Simulation summary

When BaSr2SiO5 in Fmmm is calculated with HSE03, the computed band gap is 4.7 eV. We ran HSE06 on orthorhombic Sc2O in Fddd and found that its computed band gap is 0.0 eV. We ran HSE06 on tetragonal BaAgCuAs2 in I-4m2 (on the lattice of BaMgCuAs2) (remark: doubtful: it relaxed to a cell whose proportions differ from the given one's by over 8%) and found that its computed band gap is 0.0 eV. We ran RS-DDH on monoclinic SrGeP2O8 in C2/m (-0.5% uniaxial strain along [010]) and found that its computed band gap is 8.3 eV. We ran HSEsol+SOC on orthorhombic Pb3C2Ge in Imm2 and found that its computed band gap is 0.0 eV. We ran PBEsol on orthorhombic InAl2NP2 in Imm2 and found that its computed band gap is 0.8 eV. When cubic CsTaF3 in Pm-3m is calculated with HSE06 (remark: doubtful: a missing or small moment may come from starting with too little spin, or none), the computed band gap is 0.0 eV. When orthorhombic La3TaO7 in C222_1 is calculated with evGW0@r²SCAN, the computed band gap is 5.7 eV. Experimentally, La3TaO7 (orthorhombic weberite, Cmcm) has a band gap of 4.6 eV. We ran HSE12 on CdGaAlSSe3 in P1 (+1% biaxial strain in the (001) plane) and found that its computed band gap is 3.2 eV. We ran HSE06 on orthorhombic V7Al in Cmmm and found that its computed band gap is 0.0 eV. When tetragonal In2BC2 in I4/mmm is calculated with HSE06, the computed band gap is 0.0 eV. When BaSr2CaS4 in Cmmm is calculated with r²SCAN+D4, the computed band gap is 2.7 eV. When rhombohedral In3GaAlN5 in R3m is calculated with PBEsol0+SOC, the computed band gap is 1.9 eV. We ran HSE06 on trigonal Mg2Zn4SeTe5 in P3m1 and found that its computed band gap is 1.7 eV. When tetragonal Rh2MgIn in P4/mmm is calculated with HSE03, the computed band gap is 0.0 eV. When cubic SrF2 in Fm-3m is calculated with HLE16, the computed band gap is 9.6 eV. We ran HSE06 on tetragonal Li2ScGaS4 in I-4 and found that its computed band gap is 3.9 eV. When rhombohedral FeNiO3 in R-3 is calculated with r²SCAN, the computed band gap is 0.0 eV. When Nb6IrSn in Pm-3 is calculated with r²SCAN, the computed band gap is 0.0 eV. We ran evGW0@r²SCAN on Ca2In4SO7 in R3m and found that its computed band gap is 3.2 eV. We ran r²SCAN on orthorhombic Sc4GaN5 in Immm and found that its computed band gap is 0.8 eV. We ran HSE06 on orthorhombic InGa2AlSb4 in Pmm2 and found that its computed band gap is 0.9 eV. When monoclinic BaAs3 in C2/m (+0.8% biaxial strain in the (001) plane) is calculated with HSE06 (remark: doubtful), the computed band gap is 0.2 eV. We ran GW (G0W0@PBE) on rhombohedral SnPS3 in R-3 (-2% uniaxial strain along [11-20]) and found that its computed band gap is 2.2 eV.